Simulation summary

When Y4CuAg3 in No. 123 is calculated with r2SCAN, the V/N is 23 Å3/atom.
We ran r2SCAN on RaSr2In6O12 in No. 174 and found that its V/N is 14 Å3/atom.
We ran r2SCAN+U on Cs2AcCo2O6 in No. 166 and found that its V/N is 21 Å3/atom.
We ran r2SCAN+rVV10 on NaAuSnTe2 in P2/c and found that its V/N is 30 Å3/atom.
When Ba3SnI2 in No. 12 is calculated with r2SCAN+rVV10, the V/N is 46 Å3/atom.
We ran r2SCAN on LiCd2GaO4 in I-4 and found that its V/N is 13 Å3/atom.
We ran r2SCAN on Y3Ir8Zn in No. 160 and found that its V/N is 17 Å3/atom.
We ran r2SCAN on K3BS3O12 in No. 73 and found that its V/N is 15 Å3/atom.